Computed values

We ran PBEsol on r²SCAN+rVV10 geometries on a coherent, periodic (110) multilayer of perovskite-phase SrTiO3 and SrZrO3 (repeat unit of 3 then 1 cation layers, unstressed, symmetry P21, pseudocubic cell with b ≥ a) (remark: not checked against measurements) and found that its mean Born effective charge of Zr along a is 6.75 e, its mean Born effective charge of Zr along b is 6.72 e, its mean Born effective charge of Zr along c is 5.99 e, its mean Born effective charge of O along a is -3.06 e, its mean Born effective charge of O along b is -3.10 e and its mean Born effective charge of O along c is -2.83 e.